Relaxed structures from a DFT study of O on C's site at the Lomer edge dislocation in C (Fd-3m)

They can include metastable forms and reference structures, such as a clean host or a free molecule. Learned potentials proposed many of the starting structures, and made any amorphous part.

The defect in the dipole's cell (C559O), relaxed in r2SCAN:
560
Lattice="12.608 -12.6352 -1.2587 12.6073 12.6352 1.2585 0 0 10.0687" pbc="T T T"
C 12.595 -11.273 0
C 13.974 -10.379 -0.001
C 11.457 -10.333 0
C 12.905 -7.667 -0.001
C 15.444 -7.688 0
C 7.958 -7.593 -0.016
C 10.43 -7.635 -0.004
C 9.212 -6.754 -0.009
C 11.683 -6.76 -0.003
C 14.188 -6.771 -0.001
C 16.752 -6.781 0
C 5.481 -4.232 -0.005
C 7.963 -4.232 -0.005
C 10.398 -4.133 -0.004
C 12.866 -4.07 -0.001
C 15.413 -4.031 0.001
C 18.018 -3.968 0.003
C 20.641 -3.968 0.003
C 6.722 -3.433 -0.004
C 4.309 -3.304 -0.004
C 9.134 -3.304 -0.004
C 11.558 -3.19 -0.002
C 14.065 -3.148 0
C 16.651 -3.085 0.003
C 22.008 -3.085 0.003
C 19.33 -2.994 0.004
C 5.921 -0.846 -0.003
C 7.522 -0.846 -0.003
C 0.975 -0.472 0
C 3.491 -0.546 -0.002
C 9.952 -0.545 -0.002
C 12.469 -0.472 0
C 15.007 -0.421 0.002
C 23.652 -0.421 0.002
C 17.619 -0.284 0.012
C 21.04 -0.284 0.012
C 6.722 -5.904 1.25
C 9.218 -5.899 1.25
C 18.093 5.042 1.242
C 16.839 5.881 1.25
C 19.329 5.89 1.25
C 12.461 -12.16 1.258
C 14.061 -9.485 1.258
C 11.554 -9.444 1.258
C 12.863 -8.563 1.257
C 15.41 -8.601 1.258
C 10.396 -8.502 1.258
C 11.684 -5.876 1.255
C 14.189 -5.862 1.258
C 16.752 -5.852 1.259
C 19.33 -5.846 1.26
C 5.47 -5.069 1.252
C 7.974 -5.069 1.252
C 10.433 -5.005 1.253
C 12.907 -4.967 1.257
C 15.445 -4.945 1.259
C 18.035 -4.904 1.26
C 6.722 -2.623 1.254
C 4.375 -2.437 1.255
C 9.068 -2.437 1.254
C 11.469 -2.297 1.256
C 13.981 -2.252 1.258
C 16.585 -2.181 1.26
C 22.074 -2.181 1.26
C 19.33 -2.071 1.265
C 5.636 -1.673 1.255
C 7.808 -1.673 1.255
C 3.312 -1.433 1.256
C 10.131 -1.433 1.256
C 12.607 -1.359 1.257
C 15.143 -1.307 1.26
C 23.516 -1.307 1.26
C 17.779 -1.182 1.265
C 20.879 -1.183 1.265
C 5.165 1.19 1.257
C 8.279 1.19 1.257
C 2.528 1.311 1.257
C 10.916 1.31 1.257
C 13.456 1.362 1.258
C 15.942 1.435 1.262
C 22.717 1.435 1.262
C 18.237 1.651 1.317
C 20.422 1.651 1.317
C 6.721 2.076 1.258
C 3.973 2.186 1.257
C 9.47 2.186 1.257
C 12.077 2.256 1.258
C 14.594 2.302 1.258
C 17.007 2.454 1.268
C 21.652 2.454 1.268
C 5.426 4.906 1.259
C 8.017 4.906 1.259
C 10.607 4.947 1.258
C 13.146 4.968 1.257
C 15.621 5 1.254
C 6.722 5.849 1.26
C 9.299 5.854 1.259
C 11.863 5.864 1.258
C 14.369 5.875 1.256
C 15.653 8.503 1.255
C 10.638 8.604 1.26
C 13.185 8.565 1.257
C 14.492 9.445 1.257
C 11.986 9.488 1.259
O 19.329 2.547 1.527
C 12.604 -11.274 2.517
C 13.978 -10.38 2.516
C 11.467 -10.336 2.518
C 12.906 -7.666 2.516
C 15.444 -7.688 2.517
C 7.972 -7.568 2.518
C 10.434 -7.632 2.515
C 11.685 -6.758 2.515
C 14.189 -6.771 2.516
C 16.752 -6.781 2.517
C 6.722 -6.733 2.513
C 9.222 -6.741 2.511
C 5.481 -4.231 2.511
C 7.963 -4.23 2.511
C 10.398 -4.132 2.512
C 12.866 -4.07 2.515
C 15.412 -4.033 2.517
C 18.017 -3.971 2.52
C 20.642 -3.971 2.52
C 6.722 -3.432 2.512
C 4.309 -3.303 2.512
C 9.134 -3.303 2.512
C 11.558 -3.19 2.514
C 14.065 -3.148 2.517
C 16.65 -3.088 2.52
C 22.009 -3.088 2.52
C 19.33 -2.999 2.522
C 5.921 -0.846 2.513
C 7.522 -0.846 2.513
C 0.977 -0.472 2.516
C 3.492 -0.545 2.515
C 9.951 -0.545 2.514
C 12.466 -0.472 2.516
C 15 -0.424 2.519
C 23.659 -0.424 2.519
C 17.6 -0.327 2.537
C 21.058 -0.327 2.537
C 4.998 0.313 2.515
C 8.446 0.313 2.515
C 2.389 0.426 2.515
C 11.054 0.427 2.515
C 13.59 0.475 2.517
C 16.104 0.545 2.524
C 22.555 0.545 2.524
C 6.722 2.999 2.516
C 4.04 3.09 2.516
C 9.404 3.09 2.516
C 11.99 3.15 2.516
C 14.498 3.191 2.517
C 16.92 3.303 2.526
C 21.738 3.303 2.526
C 5.409 3.972 2.517
C 8.034 3.972 2.517
C 10.64 4.035 2.516
C 13.188 4.072 2.516
C 15.656 4.133 2.517
C 18.093 4.219 2.519
C 20.566 4.219 2.519
C 16.833 6.736 2.508
C 9.299 6.783 2.518
C 11.862 6.773 2.516
C 14.367 6.759 2.514
C 15.618 7.63 2.511
C 8.016 7.731 2.519
C 10.606 7.69 2.518
C 13.144 7.668 2.515
C 14.581 10.338 2.515
C 12.07 10.383 2.517
C 13.444 11.276 2.516
C 18.526 0.818 2.558
C 20.132 0.819 2.558
C 19.329 3.434 2.646
C 12.464 -12.161 3.776
C 14.063 -9.485 3.775
C 11.558 -9.443 3.775
C 12.866 -8.563 3.775
C 15.412 -8.601 3.775
C 10.399 -8.501 3.775
C 6.722 -5.896 3.771
C 9.223 -5.891 3.769
C 11.686 -5.874 3.773
C 14.189 -5.862 3.775
C 16.752 -5.853 3.776
C 19.33 -5.847 3.777
C 5.468 -5.063 3.77
C 7.975 -5.063 3.77
C 10.436 -5 3.77
C 12.908 -4.966 3.774
C 15.446 -4.946 3.776
C 18.034 -4.905 3.778
C 6.722 -2.623 3.771
C 4.375 -2.436 3.771
C 9.068 -2.436 3.771
C 11.469 -2.296 3.773
C 13.979 -2.254 3.776
C 16.58 -2.19 3.782
C 22.079 -2.19 3.782
C 19.33 -2.08 3.783
C 5.636 -1.673 3.772
C 7.808 -1.673 3.772
C 3.313 -1.433 3.773
C 10.131 -1.432 3.772
C 12.606 -1.359 3.774
C 15.139 -1.31 3.778
C 23.52 -1.31 3.778
C 17.769 -1.199 3.788
C 20.889 -1.199 3.788
C 5.165 1.19 3.774
C 8.278 1.19 3.774
C 2.531 1.31 3.774
C 10.913 1.31 3.774
C 13.448 1.361 3.776
C 15.92 1.432 3.781
C 22.738 1.432 3.781
C 18.241 1.663 3.805
C 20.417 1.663 3.805
C 6.721 2.075 3.775
C 3.974 2.186 3.775
C 9.469 2.186 3.775
C 12.074 2.255 3.775
C 14.584 2.299 3.776
C 16.983 2.434 3.786
C 21.676 2.434 3.786
C 19.329 2.613 3.836
C 5.426 4.906 3.776
C 8.017 4.906 3.776
C 10.606 4.947 3.775
C 13.145 4.969 3.774
C 15.617 5.004 3.774
C 18.079 5.067 3.776
C 6.722 5.848 3.776
C 9.299 5.854 3.776
C 11.862 5.864 3.775
C 14.366 5.877 3.773
C 16.829 5.894 3.769
C 15.653 8.503 3.77
C 10.639 8.603 3.776
C 13.185 8.565 3.774
C 14.492 9.445 3.772
C 11.986 9.487 3.775
C 12.605 -11.273 5.034
C 13.978 -10.38 5.034
C 11.468 -10.336 5.034
C 12.908 -7.666 5.033
C 15.445 -7.688 5.034
C 7.979 -7.561 5.027
C 10.436 -7.629 5.031
C 11.687 -6.757 5.032
C 14.19 -6.77 5.034
C 16.752 -6.781 5.035
C 6.722 -6.73 5.028
C 9.226 -6.735 5.027
C 5.48 -4.227 5.029
C 7.963 -4.227 5.029
C 10.401 -4.128 5.029
C 12.866 -4.069 5.033
C 15.412 -4.034 5.036
C 18.017 -3.973 5.038
C 20.642 -3.973 5.038
C 6.722 -3.43 5.029
C 4.308 -3.301 5.029
C 9.135 -3.301 5.029
C 11.559 -3.188 5.031
C 14.064 -3.148 5.035
C 16.647 -3.092 5.039
C 22.012 -3.092 5.039
C 19.33 -3.002 5.04
C 5.922 -0.846 5.031
C 7.522 -0.846 5.031
C 0.979 -0.473 5.034
C 3.493 -0.545 5.032
C 9.95 -0.545 5.032
C 12.464 -0.473 5.034
C 14.998 -0.426 5.037
C 23.661 -0.426 5.037
C 17.603 -0.319 5.044
C 21.055 -0.319 5.044
C 4.998 0.313 5.032
C 8.445 0.313 5.032
C 2.39 0.426 5.033
C 11.053 0.426 5.033
C 13.587 0.474 5.035
C 16.099 0.545 5.039
C 22.56 0.545 5.039
C 6.722 2.999 5.034
C 4.04 3.09 5.034
C 9.403 3.09 5.034
C 11.988 3.15 5.034
C 14.493 3.192 5.034
C 16.915 3.305 5.037
C 21.743 3.305 5.037
C 5.409 3.972 5.034
C 8.034 3.972 5.034
C 10.639 4.035 5.034
C 13.185 4.072 5.033
C 15.652 4.134 5.033
C 18.087 4.233 5.035
C 20.572 4.233 5.035
C 16.828 6.744 5.027
C 9.299 6.782 5.035
C 11.862 6.773 5.034
C 14.365 6.761 5.031
C 15.615 7.635 5.029
C 8.017 7.73 5.036
C 10.605 7.689 5.035
C 13.143 7.669 5.032
C 14.582 10.339 5.031
C 12.072 10.382 5.034
C 13.445 11.276 5.033
C 18.527 0.837 5.051
C 20.132 0.837 5.051
C 19.329 3.433 5.051
C 12.463 -12.16 6.293
C 14.063 -9.485 6.292
C 11.558 -9.442 6.292
C 12.866 -8.563 6.292
C 15.412 -8.601 6.293
C 10.399 -8.5 6.289
C 6.722 -5.894 6.286
C 9.229 -5.884 6.283
C 11.687 -5.873 6.29
C 14.19 -5.862 6.293
C 16.752 -5.852 6.295
C 19.33 -5.847 6.295
C 5.467 -5.061 6.286
C 7.977 -5.061 6.286
C 10.438 -4.996 6.286
C 12.909 -4.966 6.292
C 15.446 -4.946 6.295
C 18.035 -4.905 6.296
C 6.722 -2.623 6.289
C 4.375 -2.436 6.29
C 9.068 -2.436 6.289
C 11.468 -2.297 6.291
C 13.979 -2.254 6.294
C 16.582 -2.186 6.298
C 22.077 -2.186 6.298
C 19.33 -2.076 6.297
C 5.636 -1.673 6.29
C 7.808 -1.673 6.29
C 3.313 -1.433 6.291
C 10.131 -1.433 6.291
C 12.605 -1.359 6.293
C 15.139 -1.31 6.296
C 23.519 -1.31 6.296
C 17.772 -1.192 6.3
C 20.887 -1.192 6.3
C 5.166 1.19 6.291
C 8.278 1.19 6.291
C 2.531 1.311 6.292
C 10.912 1.311 6.292
C 13.447 1.362 6.293
C 15.921 1.435 6.295
C 22.738 1.435 6.294
C 18.243 1.674 6.293
C 20.416 1.674 6.293
C 6.721 2.075 6.292
C 3.974 2.186 6.292
C 9.469 2.186 6.292
C 12.073 2.255 6.292
C 14.583 2.3 6.293
C 16.983 2.438 6.294
C 21.676 2.439 6.294
C 19.329 2.626 6.274
C 5.426 4.906 6.293
C 8.017 4.906 6.293
C 10.606 4.947 6.293
C 13.143 4.97 6.292
C 15.615 5.006 6.29
C 18.072 5.075 6.286
C 6.722 5.848 6.294
C 9.299 5.854 6.294
C 11.861 5.865 6.293
C 14.364 5.879 6.29
C 16.825 5.901 6.285
C 15.65 8.507 6.287
C 10.64 8.601 6.295
C 13.184 8.566 6.292
C 14.492 9.447 6.289
C 11.987 9.487 6.293
C 7.989 -7.551 7.534
C 10.434 -7.629 7.546
C 11.685 -6.758 7.549
C 6.722 -6.729 7.54
C 9.229 -6.729 7.534
C 5.481 -4.23 7.547
C 7.963 -4.23 7.547
C 10.399 -4.131 7.548
C 6.722 -3.432 7.547
C 4.309 -3.303 7.548
C 9.135 -3.303 7.548
C 5.922 -0.846 7.549
C 7.522 -0.846 7.549
C 3.492 -0.545 7.55
C 9.951 -0.545 7.55
C 4.998 0.313 7.55
C 8.445 0.313 7.55
C 18.53 0.849 7.549
C 20.129 0.849 7.549
C 16.916 3.309 7.546
C 21.742 3.309 7.546
C 19.329 3.433 7.49
C 15.652 4.135 7.548
C 18.086 4.237 7.534
C 20.572 4.237 7.534
C 14.364 6.762 7.549
C 16.822 6.751 7.541
C 15.613 7.639 7.544
C 14.582 10.338 7.55
C 12.601 -11.273 7.551
C 13.977 -10.38 7.551
C 11.464 -10.335 7.551
C 12.907 -7.666 7.55
C 15.445 -7.688 7.551
C 14.189 -6.771 7.551
C 16.752 -6.781 7.552
C 12.866 -4.07 7.551
C 15.413 -4.031 7.555
C 18.018 -3.969 7.555
C 20.642 -3.969 7.555
C 11.559 -3.189 7.55
C 14.065 -3.147 7.553
C 16.651 -3.086 7.557
C 22.008 -3.086 7.557
C 19.33 -2.996 7.556
C 0.978 -0.472 7.551
C 12.465 -0.472 7.551
C 15.001 -0.423 7.553
C 23.658 -0.423 7.553
C 17.609 -0.309 7.554
C 21.05 -0.309 7.554
C 2.39 0.426 7.551
C 11.053 0.426 7.55
C 13.589 0.475 7.552
C 16.103 0.548 7.553
C 22.556 0.548 7.553
C 6.722 2.999 7.551
C 4.04 3.09 7.551
C 9.403 3.09 7.551
C 11.988 3.15 7.551
C 14.494 3.193 7.55
C 5.409 3.972 7.552
C 8.034 3.972 7.552
C 10.639 4.035 7.551
C 13.185 4.072 7.55
C 9.299 6.783 7.553
C 11.861 6.773 7.552
C 8.016 7.731 7.554
C 10.605 7.69 7.554
C 13.142 7.669 7.55
C 12.072 10.382 7.553
C 13.445 11.276 7.551
C 19.329 2.645 8.732
C 12.458 -12.159 8.81
C 14.061 -9.485 8.809
C 11.552 -9.443 8.808
C 12.863 -8.563 8.809
C 15.411 -8.601 8.81
C 10.391 -8.504 8.806
C 6.722 -5.902 8.802
C 9.22 -5.897 8.803
C 11.684 -5.876 8.808
C 14.189 -5.862 8.81
C 16.752 -5.852 8.811
C 19.33 -5.846 8.812
C 5.47 -5.068 8.805
C 7.974 -5.068 8.805
C 10.433 -5.004 8.808
C 12.907 -4.967 8.809
C 15.446 -4.945 8.811
C 18.035 -4.903 8.812
C 6.722 -2.623 8.806
C 4.375 -2.437 8.807
C 9.068 -2.437 8.807
C 11.469 -2.297 8.809
C 13.981 -2.252 8.811
C 16.587 -2.176 8.817
C 22.072 -2.176 8.817
C 19.33 -2.066 8.816
C 5.636 -1.674 8.807
C 7.808 -1.674 8.807
C 3.312 -1.433 8.808
C 10.131 -1.433 8.808
C 12.607 -1.359 8.81
C 15.144 -1.306 8.813
C 23.515 -1.306 8.813
C 17.785 -1.175 8.818
C 20.874 -1.175 8.818
C 5.165 1.19 8.809
C 8.278 1.19 8.809
C 2.53 1.311 8.809
C 10.914 1.311 8.809
C 13.45 1.362 8.81
C 15.927 1.438 8.809
C 22.731 1.439 8.809
C 18.252 1.692 8.795
C 20.407 1.692 8.795
C 6.721 2.076 8.809
C 3.973 2.186 8.809
C 9.47 2.186 8.809
C 12.074 2.256 8.809
C 14.587 2.3 8.809
C 16.989 2.443 8.805
C 21.67 2.443 8.805
C 5.426 4.906 8.811
C 8.017 4.906 8.811
C 10.606 4.947 8.81
C 13.144 4.969 8.809
C 15.617 5.006 8.805
C 18.062 5.084 8.792
C 6.722 5.848 8.811
C 9.299 5.854 8.811
C 11.862 5.864 8.81
C 14.366 5.877 8.808
C 16.822 5.906 8.793
C 15.652 8.504 8.807
C 10.638 8.604 8.813
C 13.184 8.566 8.81
C 14.492 9.446 8.809
C 11.986 9.488 8.812
C 19.329 3.513 9.817
C 18.107 4.223 10.03
C 20.551 4.223 10.03
C 4.997 0.313 10.067
C 8.446 0.313 10.067
C 2.388 0.426 10.067
C 11.055 0.427 10.067
C 13.593 0.476 10.069
C 16.115 0.553 10.071
C 22.544 0.552 10.07
C 18.549 0.907 10.082
C 20.109 0.907 10.082
C 6.722 2.999 10.068
C 4.04 3.09 10.068
C 9.404 3.09 10.068
C 11.99 3.15 10.068
C 14.499 3.193 10.067
C 16.933 3.307 10.063
C 21.726 3.307 10.063
C 5.409 3.972 10.069
C 8.034 3.972 10.069
C 10.64 4.035 10.068
C 13.188 4.072 10.068
C 15.66 4.131 10.065
C 16.831 6.739 10.061
C 9.299 6.783 10.07
C 11.862 6.773 10.069
C 14.367 6.759 10.066
C 15.618 7.632 10.066
C 8.016 7.732 10.071
C 10.605 7.69 10.07
C 13.144 7.668 10.068
C 14.581 10.338 10.067
C 12.069 10.384 10.07
C 13.444 11.276 10.068
